When Mg1 N2 Zr1 [I4₁/amd] is calculated with DFT-HSE06, the calculated band gap is 1.6 eV.

We ran DFT-HSE06 on K2 Se3 Sn2 [Pmmn] and found that its calculated band gap is 1.8 eV.

We ran DFT-HSE06 on Ba1 Cu3 Nb1 O5 [P1̄] and found that its calculated band gap is 2.0 eV.

When Cu4 O3 Sr1 [Cm] is calculated with DFT-r2SCAN, the calculated band gap is 1.3 eV.

We ran DFT-r2SCAN on Ni2 Si1 Ta1 [Cmcm] and found that its calculated band gap is 0.0 eV.

We ran DFT-PBEsol on Al3 Fe1 Mn2 [P3̄m1] and found that its calculated band gap is 0.0 eV.

We ran r²SCAN+rVV10 on Cl1 N3 O1 Si3 [Pca2₁] (without spin polarization) and found that its calculated band gap is 5.8 eV.

We ran r²SCAN+rVV10 on PtWSe4 [P312] and found that its calculated band gap is 0.0 eV.

We ran DFT-HSE06 on As1 B1 O3 [R3] and found that its calculated band gap is 5.4 eV.

We ran r²SCAN+U on Fe4W2O9 [C2/c] and found that its calculated band gap is 1.4 eV.

We ran DFT-r2SCAN on Fe2 Nb1 Rh3 [P6̄2m] and found that its calculated band gap is 0.0 eV.

We ran r²SCAN+rVV10 on Br4 Cu1 In1 [P3̄] and found that its calculated band gap is 1.1 eV.

We ran r²SCAN+rVV10 on Pt2 Se1 [Pm3̄n] and found that its calculated band gap is 0.0 eV.

We ran DFT-HSE06 on Ca3 Mo1 O6 Sc1 [R3̄c] and found that its calculated band gap is 2.2 eV.

We ran r²SCAN+rVV10 on Bi1 O7 Ru1 Ta1 [P6₃mc] and found that its calculated band gap is 1.0 eV.

We ran DFT-r2SCAN on C4 N8 Ti3 [P6₃/mmc] and found that its calculated band gap is 0.0 eV.

When zinc metasilicate (ZnSiO₃) [I4̄m2] is calculated with DFT-HSE06, the calculated band gap is 5.2 eV.

When YMg3N3 [Pnma] is calculated with DFT-r2SCAN, the calculated band gap is 2.9 eV.

We ran r²SCAN+rVV10 on Cd4 Cu3 Ni2 Zn3 [Amm2] and found that its calculated band gap is 0.0 eV.

We ran r²SCAN+rVV10 on vanadium(V) oxide (V₂O₅) [P4/nmm] and found that its calculated band gap is 1.2 eV. In the lab, V2O5 (Pmmn) shows a band gap of 2.17 eV.

We ran r²SCAN+U on Cr5Nb2W2O18 [P42nm] and found that its calculated band gap is 1.1 eV.

We ran DFT-r2SCAN on Cu1 Fe1 Ge4 Sr4 Zn2 [P3m1] and found that its calculated band gap is 0.0 eV.

When BaSb2Te4 [Pnma] (start: r²SCAN) is calculated with GW (G0W0 from r²SCAN), the calculated band gap is 0.7 eV.

We ran DFT-r2SCAN on Al3 Ru1 Th2 [P6₃/mmc] and found that its calculated band gap is 0.0 eV.